Relaxed structures from a DFT study of Sr on Ga's site in GaAlSb2 (P-4m2)

They can include metastable forms and reference structures, such as a clean host or a free molecule. Learned potentials proposed many of the starting structures, and made any amorphous part.

A periodic cell (Al24Ga23Sb48Sr, charge -1), relaxed in r2SCAN+rVV10:
96
Lattice="8.6766 0 -12.2576 4.3383 13.0149 -6.1288 8.6766 4.3383 12.2576" pbc="T T T"
Al 10.894 10.786 -15.344
Sb 10.857 12.989 -13.813
Sb 15.169 12.981 -13.806
Sb 10.829 8.681 -13.747
Ga 13.012 13.03 -12.266
Ga 13.015 8.674 -12.242
Sr 8.637 0.75 -11.825
Sb 8.673 6.67 -10.768
Sb 13 6.512 -10.711
Sb 8.685 10.941 -10.738
Sb 13.022 10.861 -10.736
Sb 17.353 15.181 -10.747
Sb 8.689 3.252 -9.965
Al 6.523 6.5 -9.193
Al 10.821 6.498 -9.181
Al 6.527 10.849 -9.208
Al 10.851 10.869 -9.202
Al 15.19 10.862 -9.191
Al 10.948 2.214 -9.09
Sb 6.501 8.673 -7.664
Sb 10.819 8.694 -7.669
Sb 15.174 8.692 -7.651
Sb 6.559 12.982 -7.695
Sb 6.41 4.395 -7.553
Sb 10.896 13.03 -7.646
Sb 15.208 13.035 -7.648
Sb 10.942 4.385 -7.544
Ga 12.987 8.726 -6.156
Ga 8.697 12.994 -6.19
Ga 4.353 0.058 -6.145
Ga 8.673 4.356 -6.133
Ga 4.347 8.68 -6.109
Ga 8.66 8.687 -6.128
Ga 17.376 13.027 -6.131
Ga 13.047 13.055 -6.124
Ga 4.281 4.433 -6.037
Ga 13.075 4.414 -6.023
Sb 4.36 2.219 -4.623
Sb 8.677 2.188 -4.608
Sb 8.664 6.524 -4.595
Sb 13.012 6.617 -4.576
Sb 4.348 10.818 -4.609
Sb 8.661 10.858 -4.604
Sb 13.014 10.883 -4.606
Sb 17.351 10.851 -4.612
Sb 13.011 15.223 -4.594
Sb 17.374 15.202 -4.614
Sb 4.301 6.574 -4.531
Al 2.217 2.101 -3.086
Al 6.51 2.176 -3.063
Al 10.851 2.18 -3.073
Al 10.834 6.53 -3.052
Al 15.164 6.481 -3.068
Al 6.468 10.78 -3.071
Al 15.187 10.843 -3.068
Al 10.836 10.853 -3.075
Al 15.199 15.191 -3.083
Al 6.5 6.52 -3.042
Al 19.486 10.856 -3.025
Sb 15.094 4.303 -1.611
Sb 2.164 4.302 -1.545
Sb 6.466 4.346 -1.513
Sb 10.784 4.351 -1.527
Sb 6.531 8.667 -1.474
Sb 10.845 8.699 -1.506
Sb 15.181 8.664 -1.53
Sb 10.841 13.022 -1.531
Sb 15.179 13.031 -1.539
Ga 12.983 4.319 -0.074
Ga 4.305 4.343 0.016
Ga 8.631 4.361 -0.002
Ga 8.692 8.681 0.041
Ga 13.022 8.687 0.009
Ga 17.353 8.837 -0.033
Ga 8.66 13.023 -0.026
Ga 13.014 13.024 -0.012
Ga 17.341 13.151 -0.007
Sb 4.342 2.151 1.5
Sb 13.021 6.488 1.491
Sb 8.685 10.875 1.531
Sb 13.023 10.862 1.528
Sb 13.021 15.188 1.519
Sb 8.688 6.515 1.553
Al 10.834 15.161 3.038
Al 6.495 2.183 3.069
Al 6.504 6.511 3.076
Al 10.872 6.509 3.074
Al 10.853 10.852 3.073
Al 15.095 6.562 3.163
Sb 10.859 4.341 4.603
Sb 6.508 4.352 4.625
Sb 10.841 8.687 4.619
Sb 10.871 13.018 4.612
Ga 8.687 4.342 6.125
Ga 8.667 8.664 6.133
Sb 8.683 6.504 7.668

A periodic cell (Al24Ga23Sb48Sr, charge -1), relaxed in r2SCAN+rVV10:
96
Lattice="8.6766 0 -12.2576 4.3383 13.0149 -6.1288 8.6766 4.3383 12.2576" pbc="T T T"
Sb 10.854 13.032 -13.807
Sb 15.162 13.027 -13.813
Sb 10.737 8.618 -13.687
Ga 13.01 8.659 -12.277
Ga 8.698 12.933 -12.269
Ga 13.009 12.991 -12.269
Ga 8.674 4.283 -12.24
Ga 8.614 8.561 -12.166
Sb 8.69 2.115 -10.771
Sb 8.689 10.782 -10.751
Sb 17.317 15.137 -10.768
Sb 8.638 6.415 -10.671
Sb 13.01 6.505 -10.735
Sb 13.023 10.829 -10.74
Al 6.569 2.203 -9.226
Al 10.802 2.204 -9.214
Al 10.842 6.494 -9.191
Al 10.849 10.838 -9.21
Al 15.19 10.827 -9.195
Al 6.551 10.922 -9.208
Al 15.169 15.16 -9.199
Sb 6.505 8.717 -7.682
Sb 10.819 8.677 -7.668
Sb 15.174 8.663 -7.652
Sb 10.906 13.006 -7.665
Sb 6.569 13.062 -7.681
Sb 6.486 4.325 -7.635
Sb 10.857 4.343 -7.64
Sb 15.203 12.997 -7.645
Ga 12.983 8.666 -6.157
Ga 8.718 13.043 -6.196
Ga 8.673 4.34 -6.138
Ga 13.008 4.327 -6.111
Ga 8.657 8.671 -6.132
Ga 13.042 12.98 -6.124
Ga 17.361 13.005 -6.111
Sr 4.262 12.165 -5.784
Sb 4.343 2.075 -4.615
Sb 8.674 2.163 -4.626
Sb 4.324 6.335 -4.648
Sb 8.651 6.509 -4.602
Sb 12.984 6.527 -4.626
Sb 13.007 10.817 -4.6
Sb 17.352 10.836 -4.594
Sb 8.686 10.873 -4.644
Sb 13.013 15.153 -4.599
Sb 17.344 15.216 -4.639
Sb 4.339 9.742 -3.827
Al 2.186 2.166 -3.079
Al 6.513 2.151 -3.079
Al 2.179 6.507 -3.063
Al 6.477 6.508 -3.064
Al 10.823 6.503 -3.07
Al 15.146 6.531 -3.102
Al 10.832 10.822 -3.059
Al 15.174 10.829 -3.054
Al 10.834 15.164 -3.066
Al 15.19 15.162 -3.062
Al 6.604 10.797 -2.989
Al 19.421 15.131 -2.969
Sb 15.048 4.384 -1.627
Sb 2.151 4.339 -1.53
Sb 6.468 4.326 -1.535
Sb 10.763 4.326 -1.541
Sb 10.841 8.658 -1.503
Sb 15.188 8.669 -1.514
Sb 10.835 12.998 -1.52
Sb 15.169 12.996 -1.505
Sb 6.601 8.632 -1.431
Ga 12.949 4.364 -0.075
Ga 4.311 4.326 0
Ga 8.623 4.298 -0.008
Ga 13.018 8.662 0.004
Ga 8.645 12.978 -0.028
Ga 12.999 13.025 0.014
Ga 8.726 8.59 0.097
Sb 4.328 2.164 1.525
Sb 13.029 6.494 1.525
Sb 8.686 10.825 1.534
Sb 13.008 10.846 1.524
Sb 8.693 6.422 1.584
Sb 13.008 15.192 1.553
Al 10.781 15.22 3.033
Al 6.495 6.48 3.077
Al 10.875 6.462 3.081
Al 10.849 10.844 3.073
Al 15.149 10.827 3.099
Sb 6.498 4.315 4.617
Sb 10.853 4.306 4.626
Sb 10.835 8.653 4.592
Sb 10.833 13.039 4.593
Ga 8.672 4.33 6.137
Ga 13.001 8.528 6.116
Ga 8.674 8.664 6.125
Ga 13.013 12.846 6.089
Sb 8.672 6.51 7.656

A periodic cell (Al12Ga11Sb24Sr, charge -1), relaxed in r2SCAN+rVV10:
48
Lattice="-4.3383 -8.6766 -6.1288 4.3383 -8.6766 6.1288 -8.6766 4.3383 6.1288" pbc="T T T"
Al -2.283 -10.959 -2.981
Al -6.658 -6.456 -2.99
Al -2.252 -6.321 -2.993
Sb -2.161 -8.627 -1.625
Sb -2.157 -13.083 -1.456
Sb -6.559 -8.672 -1.531
Sb -6.44 -4.297 -1.487
Sb -2.108 -4.261 -1.404
Ga -4.318 -8.619 -0.106
Ga -8.617 -4.301 -0.1
Ga -0.023 -8.661 -0.018
Ga 0.003 -12.928 0.06
Ga 0.03 -4.405 0.122
Ga -4.297 -4.335 0.053
Sr -11.843 -4.317 0.608
Sb -4.295 -10.764 1.403
Sb 0.039 -10.768 1.544
Sb -8.813 -6.493 1.482
Sb -4.375 -6.527 1.522
Sb -8.813 -2.138 1.474
Sb -4.406 -2.145 1.516
Sb 0.024 -6.58 1.575
Sb -0.138 -14.859 1.759
Sb -0.183 -2.427 1.761
Al -6.48 -10.741 2.892
Al -2.175 -10.837 3.028
Al -6.6 -6.499 3.019
Al -6.611 -2.158 3.017
Al -2.193 -6.54 3.069
Al 2.184 -10.766 3.165
Al 2.19 -6.634 3.177
Al -2.344 -2.249 3.189
Sb -6.072 -13.012 4.056
Sb -6.556 -8.673 4.559
Sb -2.09 -8.706 4.596
Sb -6.547 -4.33 4.557
Sb -6.572 -0.002 4.589
Sb -2.255 -4.415 4.677
Sb 2.566 -8.712 4.778
Ga -4.331 -8.675 6.036
Ga 0.222 -8.729 5.998
Ga -0.034 -4.359 6.15
Ga -4.399 -0.009 6.107
Ga -4.418 -4.384 6.166
Sb -4.422 -6.572 7.631
Sb -0.001 -6.608 7.556
Sb -4.4 -2.17 7.631
Al -2.179 -6.613 9.041

A periodic cell (Al24Ga23Sb48Sr, atomic moments summing to 0.5 μB), relaxed in r2SCAN+rVV10:
96
Lattice="8.6766 0 -12.2576 4.3383 13.0149 -6.1288 8.6766 4.3383 12.2576" pbc="T T T"
Al 10.849 10.765 -15.324
Sb 10.876 13 -13.833
Sb 15.152 12.968 -13.826
Sb 10.805 8.663 -13.712
Ga 13.014 13.009 -12.264
Ga 13.015 8.665 -12.245
Sr 8.367 0.427 -11.589
Sb 8.678 6.582 -10.75
Sb 17.329 15.134 -10.77
Sb 13.019 6.497 -10.723
Sb 13.021 10.844 -10.737
Sb 8.661 10.916 -10.717
Sb 8.711 3.133 -10.124
Al 6.512 6.497 -9.192
Al 10.847 6.491 -9.188
Al 15.192 10.835 -9.197
Al 6.497 10.916 -9.16
Al 10.845 10.854 -9.21
Al 15.184 15.164 -9.199
Al 10.966 2.208 -9.105
Sb 6.528 8.683 -7.688
Sb 10.824 8.682 -7.677
Sb 15.179 8.667 -7.658
Sb 15.196 13.003 -7.651
Sb 10.913 4.378 -7.557
Sb 6.419 13.01 -7.557
Sb 10.868 13.007 -7.648
Sb 6.415 4.42 -7.519
Ga 12.991 8.7 -6.168
Ga 8.66 12.991 -6.197
Ga 8.675 4.34 -6.109
Ga 8.67 8.673 -6.132
Ga 13.029 13.013 -6.133
Ga 17.365 13.005 -6.138
Ga 13.066 4.363 -6.045
Sb 4.334 2.139 -4.601
Sb 8.673 2.162 -4.608
Sb 4.312 6.504 -4.56
Sb 8.67 6.515 -4.595
Sb 12.997 6.577 -4.609
Sb 8.679 10.848 -4.617
Sb 13.012 10.849 -4.614
Sb 17.358 10.835 -4.62
Sb 13.009 15.183 -4.608
Sb 17.368 15.189 -4.633
Sb 4.354 10.522 -4.506
Al 2.183 2.067 -3.052
Al 6.503 2.149 -3.068
Al 6.502 6.502 -3.053
Al 10.838 6.506 -3.058
Al 15.161 6.476 -3.108
Al 6.519 10.746 -3.058
Al 10.843 10.825 -3.074
Al 15.187 10.829 -3.088
Al 10.844 15.172 -3.062
Al 15.195 15.17 -3.095
Al 19.499 10.867 -3.046
Sb 15.072 4.279 -1.686
Sb 2.203 4.309 -1.577
Sb 15.166 8.652 -1.557
Sb 6.474 4.324 -1.528
Sb 10.78 4.328 -1.535
Sb 6.539 8.634 -1.463
Sb 10.85 8.669 -1.51
Sb 10.847 12.997 -1.535
Sb 15.179 13.006 -1.547
Ga 12.99 4.304 -0.103
Ga 17.372 8.814 -0.129
Ga 8.653 12.984 -0.052
Ga 4.322 4.33 0.007
Ga 8.633 4.325 -0.009
Ga 8.703 8.641 0.042
Ga 13.023 8.672 0.002
Ga 13.021 13.012 -0.016
Ga 17.306 13.112 0.022
Sb 4.357 2.142 1.499
Sb 8.696 6.477 1.545
Sb 13.046 6.473 1.481
Sb 8.677 10.841 1.512
Sb 13.027 10.845 1.516
Sb 13.03 15.175 1.513
Al 10.848 10.818 3.047
Al 10.824 15.12 2.995
Al 6.516 6.486 3.073
Al 10.883 6.475 3.058
Al 15.094 6.62 3.186
Sb 6.509 4.326 4.618
Sb 10.856 4.315 4.59
Sb 10.842 8.654 4.597
Sb 10.84 12.983 4.578
Ga 8.686 4.33 6.122
Ga 13.026 4.351 6.089
Ga 8.675 8.653 6.119
Ga 13.019 12.892 6.055
Ga 12.934 8.679 6.226
Sb 8.689 6.496 7.654

A periodic cell (Al24Ga23Sb48Sr, atomic moments summing to 0.5 μB), relaxed in r2SCAN+rVV10:
96
Lattice="8.6766 0 -12.2576 4.3383 13.0149 -6.1288 8.6766 4.3383 12.2576" pbc="T T T"
Al 10.844 6.514 -15.317
Sb 15.161 13.03 -13.818
Sb 10.87 13.051 -13.799
Sb 10.797 8.634 -13.699
Ga 8.697 13.004 -12.262
Ga 13.02 13.008 -12.254
Ga 8.631 8.686 -12.194
Ga 13.015 8.666 -12.227
Sb 8.682 6.548 -10.689
Sb 13.02 6.5 -10.71
Sb 13.028 10.848 -10.724
Sb 8.718 10.854 -10.735
Sb 17.359 15.164 -10.725
Sb 8.675 2.515 -10.607
Al 6.509 2.258 -9.178
Al 10.843 2.266 -9.164
Al 10.858 6.498 -9.16
Al 10.866 10.836 -9.172
Al 15.193 10.839 -9.178
Al 6.545 10.882 -9.225
Al 15.195 15.178 -9.183
Sb 6.59 13.051 -7.761
Sb 6.542 8.7 -7.675
Sb 6.491 4.374 -7.6
Sb 10.891 4.37 -7.568
Sb 10.858 8.673 -7.625
Sb 15.179 8.674 -7.638
Sb 10.903 13.008 -7.637
Sb 15.205 13.012 -7.639
Ga 8.691 13.044 -6.201
Ga 8.681 4.34 -6.108
Ga 13.048 4.356 -6.056
Ga 8.681 8.666 -6.116
Ga 13.022 8.666 -6.097
Ga 13.049 13.013 -6.111
Ga 17.363 13.003 -6.109
Sr 4.595 12.632 -5.424
Sb 4.37 2.145 -4.609
Sb 8.69 2.165 -4.598
Sb 4.336 6.392 -4.589
Sb 8.682 6.512 -4.583
Sb 17.346 10.84 -4.593
Sb 8.662 10.869 -4.634
Sb 13.004 10.85 -4.592
Sb 13.012 15.178 -4.582
Sb 17.332 15.201 -4.626
Sb 13.053 6.525 -4.543
Sb 4.313 9.914 -4.007
Al 2.196 2.193 -3.102
Al 6.525 2.153 -3.055
Al 10.824 10.842 -3.059
Al 15.172 10.839 -3.053
Al 6.514 6.486 -3.046
Al 10.855 6.502 -3.047
Al 15.214 6.451 -2.993
Al 15.185 15.174 -3.05
Al 19.405 15.153 -2.973
Al 6.606 10.745 -2.939
Sb 2.185 4.349 -1.532
Sb 6.51 4.32 -1.507
Sb 10.825 4.334 -1.513
Sb 10.857 8.675 -1.509
Sb 15.191 8.675 -1.521
Sb 10.843 13.012 -1.522
Sb 15.175 13.009 -1.505
Sb 15.261 4.312 -1.447
Sb 6.579 8.595 -1.401
Ga 13.037 4.346 -0.063
Ga 4.339 4.337 0.008
Ga 8.674 4.321 0.014
Ga 13.03 8.675 0.009
Ga 17.363 8.82 -0.041
Ga 8.669 13.007 -0.016
Ga 13.005 13.02 0.017
Ga 8.753 8.628 0.089
Sb 4.326 2.166 1.525
Sb 13.027 6.498 1.518
Sb 8.678 10.847 1.531
Sb 13.011 10.849 1.531
Sb 13.013 15.186 1.544
Sb 8.701 6.462 1.582
Al 6.491 2.169 3.071
Al 6.511 6.493 3.091
Al 10.884 6.48 3.087
Al 10.845 10.835 3.071
Al 15.175 10.84 3.074
Al 10.836 15.226 3.089
Sb 6.508 4.33 4.632
Sb 10.86 4.324 4.627
Sb 10.84 8.663 4.612
Sb 10.828 13.015 4.595
Ga 13.021 12.833 6.037
Ga 8.684 4.332 6.145
Ga 13.005 8.612 6.131
Ga 8.671 8.663 6.138
Sb 8.673 6.507 7.667

A periodic cell (Al12Ga11Sb24Sr, atomic moments summing to 0.5 μB), relaxed in r2SCAN+rVV10 with forces of up to 0.14 eV/Å left:
48
Lattice="-4.3383 -8.6766 -6.1288 4.3383 -8.6766 6.1288 -8.6766 4.3383 6.1288" pbc="T T T"
Sr -4.447 -8.62 -5.275
Al -6.61 -6.435 -3.016
Sb -6.477 -8.693 -1.584
Sb -2.173 -8.695 -1.597
Sb -2.157 -13.111 -1.53
Sb -6.561 -4.283 -1.474
Sb -2.136 -4.279 -1.487
Ga -4.318 -8.701 -0.035
Ga -4.337 -4.355 -0.022
Ga -8.751 -4.325 -0.034
Sb -0.006 -10.829 1.418
Sb 0.001 -6.562 1.433
Sb -4.331 -2.159 1.445
Sb -4.343 -10.872 1.471
Sb -8.661 -6.527 1.465
Sb -4.327 -6.528 1.477
Sb -8.674 -2.168 1.497
Sb 0.015 -2.814 1.902
Sb 0.022 -14.44 1.991
Al -6.488 -10.93 3.044
Al -2.164 -10.87 2.997
Al 2.122 -10.849 3.011
Al -6.496 -6.528 3.012
Al -2.156 -6.518 3.012
Al -6.482 -2.181 3.006
Al -10.747 -6.601 3.104
Al -2.259 -2.266 3.105
Al -10.739 -2.099 3.135
Sb -6.464 -8.711 4.521
Sb -2.197 -8.698 4.535
Sb 2.195 -8.71 4.537
Sb -6.49 -4.355 4.543
Sb -6.449 -0.004 4.527
Sb -6.586 -13.037 4.624
Sb -2.243 -4.414 4.648
Ga -8.641 -8.653 5.986
Ga 0.01 -8.689 5.98
Ga -8.66 -4.348 6.044
Ga -8.613 -0.066 6.016
Ga -4.337 -8.689 6.092
Ga -0.008 -4.361 6.092
Ga -4.324 -0.042 6.099
Ga -4.39 -4.401 6.169
Sb -0.011 -6.549 7.582
Sb -4.331 -2.199 7.633
Sb -4.352 -6.569 7.66
Al -6.534 -2.234 9.132
Al -2.149 -6.469 9.173

A periodic cell (Al24Ga23Sb48Sr, atomic moments summing to 0.5 μB), relaxed in r2SCAN+rVV10:
96
Lattice="8.6766 0 -12.2576 4.3383 13.0149 -6.1288 8.6766 4.3383 12.2576" pbc="T T T"
Sr 12.877 13.082 -17.485
Sb 10.872 13.017 -13.838
Sb 15.143 13.013 -13.826
Sb 10.78 8.647 -13.695
Ga 13.004 13.015 -12.262
Ga 13.005 8.678 -12.246
Sb 17.337 15.17 -10.751
Sb 13.006 6.51 -10.727
Sb 8.666 6.578 -10.747
Sb 8.661 10.914 -10.722
Sb 13.007 10.854 -10.735
Sb 8.681 2.971 -10.298
Al 10.832 6.496 -9.194
Al 15.181 10.845 -9.197
Al 6.503 10.926 -9.167
Al 10.835 10.855 -9.202
Al 15.173 15.178 -9.205
Al 10.927 2.248 -9.133
Sb 6.537 8.685 -7.703
Sb 10.832 8.681 -7.669
Sb 15.173 8.68 -7.655
Sb 10.87 13.017 -7.659
Sb 15.188 13.016 -7.656
Sb 10.895 4.384 -7.566
Sb 6.421 13.015 -7.561
Sb 6.414 4.387 -7.548
Ga 8.665 13.021 -6.206
Ga 8.66 4.342 -6.123
Ga 13.046 4.381 -6.055
Ga 8.673 8.68 -6.136
Ga 12.999 8.687 -6.148
Ga 13.021 13.021 -6.138
Ga 17.353 13.007 -6.13
Sb 4.319 2.122 -4.597
Sb 8.661 2.172 -4.612
Sb 4.306 6.451 -4.585
Sb 8.661 6.523 -4.606
Sb 13.015 6.566 -4.578
Sb 17.342 10.843 -4.612
Sb 8.681 10.866 -4.631
Sb 12.998 10.858 -4.621
Sb 12.999 15.19 -4.61
Sb 17.336 15.203 -4.641
Sb 4.336 10.159 -4.254
Al 6.493 2.158 -3.073
Al 6.493 6.511 -3.066
Al 10.831 6.515 -3.065
Al 15.176 6.478 -3.063
Al 10.838 10.843 -3.068
Al 15.166 10.85 -3.084
Al 19.5 10.871 -3.063
Al 15.175 15.183 -3.085
Al 2.166 2.086 -3.045
Al 6.578 10.767 -3.012
Al 19.437 15.106 -3.024
Sb 2.199 4.326 -1.578
Sb 15.155 8.678 -1.557
Sb 6.477 4.336 -1.534
Sb 10.787 4.339 -1.539
Sb 15.178 4.329 -1.548
Sb 10.842 8.68 -1.512
Sb 10.84 13.016 -1.528
Sb 15.162 13.022 -1.535
Sb 6.55 8.634 -1.442
Ga 12.997 4.335 -0.1
Ga 17.357 8.849 -0.144
Ga 4.324 4.343 0.001
Ga 8.638 4.33 -0.014
Ga 13.018 8.686 0.001
Ga 8.656 13.01 -0.033
Ga 13.006 13.031 0.004
Ga 17.282 13.091 0.048
Ga 8.713 8.637 0.059
Sb 4.348 2.16 1.502
Sb 13.012 6.494 1.487
Sb 8.663 10.851 1.51
Sb 13.009 10.858 1.52
Sb 13.014 15.196 1.534
Sb 8.684 6.471 1.554
Al 10.832 10.839 3.049
Al 10.82 15.204 3.046
Al 6.5 2.176 3.069
Al 6.501 6.5 3.074
Al 10.863 6.49 3.065
Al 15.101 6.611 3.127
Al 15.177 10.819 3.061
Sb 6.499 4.342 4.623
Sb 10.842 4.329 4.597
Sb 10.828 8.673 4.597
Sb 10.815 13.015 4.571
Ga 13.016 12.832 5.998
Ga 8.675 4.339 6.134
Ga 13.017 4.341 6.089
Ga 8.666 8.663 6.125
Ga 12.935 8.635 6.197
Sb 8.676 6.509 7.661

A periodic cell (Al12Ga11Sb24Sr, net moment 1 μB), relaxed in HSE06 with forces of up to 0.13 eV/Å left:
48
Lattice="-4.3383 -8.6766 -6.1288 4.3383 -8.6766 6.1288 -8.6766 4.3383 6.1288" pbc="T T T"
Sr -4.311 -8.363 -5.356
Al -6.642 -6.439 -3.006
Sb -6.48 -8.7 -1.6
Sb -2.177 -8.694 -1.616
Sb -2.181 -13.104 -1.539
Sb -6.561 -4.286 -1.469
Sb -2.109 -4.258 -1.467
Ga -4.32 -8.69 -0.057
Ga -8.765 -4.338 -0.037
Ga -4.331 -4.34 -0.02
Sb 0.002 -10.812 1.445
Sb -4.323 -10.853 1.461
Sb 0.008 -6.565 1.48
Sb -8.681 -6.537 1.472
Sb -4.339 -6.525 1.468
Sb -8.697 -2.163 1.485
Sb -4.336 -2.16 1.469
Sb 0.011 -2.594 1.73
Sb -0.003 -14.266 2.107
Al -6.476 -10.923 3.008
Al -2.165 -10.864 3.012
Al 2.147 -10.822 3.039
Al -6.509 -6.531 3.004
Al -2.174 -6.528 3.014
Al -6.502 -2.187 2.999
Al -10.8 -6.612 3.082
Al -2.216 -2.265 3.072
Al -10.74 -2.069 3.151
Sb -6.477 -8.719 4.508
Sb -2.193 -8.696 4.55
Sb -6.497 -4.357 4.535
Sb -6.471 -0.021 4.524
Sb -6.564 -13.031 4.562
Sb 2.236 -8.71 4.593
Sb -2.221 -4.408 4.615
Ga 0.023 -8.702 5.991
Ga -8.654 -8.635 5.979
Ga -8.667 -4.326 6.043
Ga -4.35 -8.678 6.086
Ga -4.375 -4.389 6.138
Ga -0.018 -4.36 6.103
Ga -8.599 -0.092 6.067
Ga -4.331 -0.041 6.084
Sb -0.025 -6.556 7.579
Sb -4.337 -2.198 7.624
Sb -4.354 -6.552 7.651
Al -2.158 -6.488 9.166
Al -6.515 -2.258 9.163

A periodic cell (Al12Ga11Sb24Sr, charge -1), relaxed in HSE06 with forces of up to 0.11 eV/Å left:
48
Lattice="-4.3383 -8.6766 -6.1288 4.3383 -8.6766 6.1288 -8.6766 4.3383 6.1288" pbc="T T T"
Al -6.446 -6.431 -3.115
Sb -6.514 -8.594 -1.56
Sb -2.141 -8.62 -1.594
Sb -6.46 -4.281 -1.556
Sb -2.089 -13.035 -1.476
Sb -2.161 -4.253 -1.526
Ga -4.308 -8.626 -0.073
Ga -8.645 -4.262 -0.086
Ga -8.681 -8.639 -0.019
Ga -4.321 -4.295 0.003
Ga 0.028 -13.218 0.058
Sr 0.08 -0.912 0.223
Sb -4.308 -10.785 1.437
Sb -0.016 -6.653 1.429
Sb 0.058 -15.351 1.536
Sb -0.015 -10.976 1.455
Sb -4.349 -6.479 1.493
Sb -8.681 -6.438 1.47
Sb -8.688 -2.115 1.492
Sb -4.359 -2.097 1.485
Sb -0.027 -3.232 2.314
Al -2.164 -10.803 3.019
Al 2.084 -10.775 3.045
Al -6.462 -10.731 2.969
Al 2.109 -6.451 3.018
Al -6.522 -6.445 3.047
Al -2.166 -6.447 3.024
Al -6.527 -2.081 3.039
Al -10.762 -6.52 3.132
Al -10.843 -2.072 3.057
Al -2.285 -2.148 3.14
Sb -6.394 -12.864 4.458
Sb -2.214 -8.623 4.546
Sb 2.112 -8.606 4.501
Sb -6.538 -8.625 4.58
Sb -6.507 -4.274 4.57
Sb -6.498 0.121 4.55
Sb -2.289 -4.337 4.666
Ga -0.016 -8.633 6.014
Ga -4.363 -8.62 6.099
Ga -8.676 -4.483 6.08
Ga -0.01 -4.312 6.076
Ga -8.669 -0.123 6.088
Ga -4.411 -4.352 6.213
Sb 0.047 -6.495 7.583
Sb -4.365 -2.118 7.647
Sb -4.366 -6.513 7.715
Al -2.092 -6.368 9.127

A periodic cell (Al12Ga11Sb24Sr, charge +1), relaxed in HSE06:
48
Lattice="-4.3383 -8.6766 -6.1288 4.3383 -8.6766 6.1288 -8.6766 4.3383 6.1288" pbc="T T T"
Sr -4.262 -8.594 -5.08
Al -6.616 -6.392 -3.041
Sb -6.452 -8.676 -1.63
Sb -2.199 -8.686 -1.647
Sb -2.193 -13.098 -1.52
Sb -6.547 -4.269 -1.469
Sb -2.129 -4.256 -1.488
Ga -4.321 -8.699 -0.056
Ga -8.77 -4.332 -0.061
Ga -4.328 -4.335 -0.021
Sb -8.666 -6.529 1.449
Sb -4.34 -10.847 1.484
Sb 0.016 -10.813 1.522
Sb 0.027 -6.611 1.523
Sb -4.328 -6.521 1.451
Sb -8.693 -2.162 1.476
Sb -4.342 -2.152 1.453
Sb -0.003 -2.877 1.809
Sb -0.001 -14.335 1.93
Al -6.495 -10.93 3.039
Al -2.185 -10.844 3.031
Al -6.494 -6.518 2.982
Al -2.183 -6.52 3.018
Al -6.502 -2.187 2.982
Al -10.776 -6.633 3.061
Al -2.248 -2.266 3.066
Al -10.758 -2.038 3.108
Sb -6.442 -8.691 4.493
Sb -6.488 -4.354 4.528
Sb -6.437 -0.019 4.494
Sb -6.631 -13.013 4.639
Sb -2.184 -8.676 4.565
Sb -2.218 -4.405 4.627
Sb 2.315 -8.684 4.714
Ga -8.628 -8.573 5.913
Ga 0.035 -8.67 5.999
Ga -8.662 -4.36 6.015
Ga -8.588 -0.182 5.969
Ga -4.338 -8.665 6.099
Ga -4.379 -4.377 6.144
Ga -0.028 -4.35 6.125
Ga -4.311 -0.037 6.067
Sb -0.037 -6.539 7.607
Sb -4.327 -2.187 7.623
Sb -4.345 -6.536 7.661
Al -6.483 -6.422 9.217
Al -2.171 -6.44 9.193
Al -6.471 -2.272 9.201

A periodic cell (Al12Ga11Sb24Sr, net moment 1 μB), relaxed in DD-RSH-CAM with forces of up to 0.17 eV/Å left:
48
Lattice="-4.3383 -8.6766 -6.1288 4.3383 -8.6766 6.1288 -8.6766 4.3383 6.1288" pbc="T T T"
Sr -4.31 -8.347 -5.334
Al -6.642 -6.444 -3.012
Sb -6.479 -8.702 -1.608
Sb -2.178 -8.695 -1.625
Sb -2.183 -13.108 -1.547
Sb -6.566 -4.289 -1.474
Sb -2.113 -4.259 -1.479
Ga -4.32 -8.689 -0.057
Ga -8.778 -4.338 -0.041
Ga -4.332 -4.34 -0.023
Sb 0.004 -10.816 1.445
Sb -4.323 -10.852 1.468
Sb 0.009 -6.56 1.486
Sb -8.681 -6.536 1.475
Sb -4.339 -6.524 1.475
Sb -8.695 -2.165 1.488
Sb -4.336 -2.157 1.47
Sb 0.01 -2.584 1.727
Sb -0.002 -14.255 2.125
Al -6.477 -10.931 3.012
Al -2.162 -10.867 3.01
Al 2.145 -10.816 3.042
Al -6.509 -6.531 3.003
Al -2.173 -6.528 3.015
Al -6.5 -2.187 2.997
Al -10.8 -6.612 3.08
Al -2.218 -2.263 3.068
Al -10.74 -2.074 3.147
Sb -6.474 -8.722 4.497
Sb -2.19 -8.699 4.544
Sb -6.496 -4.357 4.528
Sb -6.467 -0.018 4.514
Sb -6.598 -13.031 4.574
Sb 2.272 -8.712 4.606
Sb -2.222 -4.407 4.61
Ga 0.035 -8.701 5.983
Ga -8.652 -8.645 5.975
Ga -8.668 -4.325 6.042
Ga -4.35 -8.677 6.086
Ga -4.377 -4.389 6.14
Ga -0.019 -4.36 6.104
Ga -8.599 -0.087 6.059
Ga -4.328 -0.042 6.084
Sb -0.029 -6.56 7.583
Sb -4.337 -2.198 7.633
Sb -4.355 -6.552 7.66
Al -2.161 -6.481 9.169
Al -6.514 -2.266 9.167
